the study of doping limits (r2SCAN, against HSE06's band edges) run on YGa3S6 (R-3, No. 148) finished: depth of the n-type pinning level below the bottom of the conduction band = 0.27 eV
the study of doping limits (r2SCAN+rVV10, against HSE06's band edges) run on Ca3GaAs3 (Pnma, No. 62) finished: depth of the n-type pinning level below the bottom of the conduction band = -0.15 eV, VBM-referenced Fermi energy at the hole-doping limit = -0.30 eV